Simulation summary

| Formula | Symmetry | System | Functional | Remark | Calculated band gap [eV] | experiment |
|---|---|---|---|---|---|---|
| orthorhombic V<sub>3</sub>Mo<sub>5</sub> | Cmmm | fixed Mo<sub>5</sub>Cr<sub>3</sub> cell | DFT-PBEsol | - | 0.00 | - |
| monoclinic VHf<sub>2</sub>S<sub>4</sub>Te<sub>2</sub> | Cm | - | HSE06+D3(BJ) | - | 0.00 | - |
| monoclinic AlGa<sub>3</sub>Au<sub>2</sub>Ca<sub>2</sub> | Cm | uniaxially strained by +1.2% along [100] | MS-B86bl | - | 0.00 | - |
| orthorhombic GaAl | Cmcm | - | DFT-HSE06 | doubtful: it relaxed to a cell whose proportions differ from the given one's by over 8% | 0.00 | - |
| monoclinic Sn<sub>4</sub>Cu<sub>2</sub>Pd | C2/m | - | DFT-PBEsol | - | 0.00 | - |
| TiAl2 | Cmcm | on the lattice of TiSi2 | OFR2 | - | 0.00 | - |
| LaCuO3 | R-3c | -3% uniaxial strain along [0001], other dimensions held | DFT-HSE06 | - | 0.00 | - |
| cubic palladium ditelluride | Pa-3 | under an applied pressure of 4 GPa | DFT-HSE06 | - | 0.00 | PdTe2 (C6, P-3m1) at ambient pressure: band gap 0 eV (a metal, no gap) |
| orthorhombic Ni<sub>9</sub>PtFe<sub>2</sub> | Cmmm | - | DFT-PBEsol | - | 0.00 | - |
| monoclinic HfSrBaS<sub>4</sub> | P2<sub>1</sub>/m | - | DFT-HSE06 | - | 3.44 | - |
| orthorhombic MoTa<sub>5</sub> | Cmmm | under an applied pressure of 8 GPa | r²SCAN-L | - | 0.00 | - |
| Ti2Ta3Si4 | P21/c | on the lattice of Hf2Ta3Si4 | HSE12+SOC | - | 0.00 | - |
| TaSn3S8 | P-3m1 | -1% biaxial strain in the (0001) plane | r²SCAN+D3(BJ) | - | 0.00 | - |
| VFe2Al | Fm-3m | -0.5% biaxial strain in the (001) plane | DFT (LDA) | - | 0.00 | - |
| monoclinic IrTeBr | C2/m | - | DSH | - | 1.60 | - |
| orthorhombic CuAgIr<sub>4</sub> | Amm2 | uniaxially strained by -2.4% along [010] | DFT-HSE06 | - | 0.00 | - |